Calculated properties

formula; space group; functional; result
MgMnP2O7; P2_1/c; r2SCAN+U; "elastic constant (C11) 224 GPa; elastic constant (C12) 92.8 GPa; elastic constant (C13) 73.8 GPa; elastic constant (C22) 203 GPa; elastic constant (C23) 76.5 GPa; elastic constant (C33) 164 GPa"
Ba2V2Te2O11; P2_1/m; r2SCAN meta-GGA; "elastic constant (C11) 72.3 GPa; elastic constant (C12) 24.0 GPa; elastic constant (C13) 21.9 GPa; elastic constant (C22) 104 GPa; elastic constant (C23) 33.8 GPa; elastic constant (C33) 83.4 GPa"
K2NaMoF6; Fm-3m; r2SCAN+U; "elastic constant (C11) 105 GPa; elastic constant (C12) 19.5 GPa; elastic constant (C44) 17.2 GPa"
RbSb(AsO4)2; P-3; r2SCAN meta-GGA; "elastic constant (C11) 84.7 GPa; elastic constant (C12) 11.6 GPa; elastic constant (C13) 13.9 GPa; elastic constant (C33) 26.9 GPa; elastic constant (C44) 18.9 GPa; elastic constant (C14) 1.5 GPa"